Calculated properties

Task: estimate the DFT-PBE result for a neutral H interstitial (Hᵢ) in AlSb [No. 1] (30-atom simulation cell).
Answer: electronic density of states near the Fermi level (within about 0.4 eV) 0.421 states/eV per atom

Task: estimate the TPSS result for MoSn3S8 [R-3m].
Answer: electronic density of states near the Fermi level (within about 0.4 eV) 0.468 states/eV per atom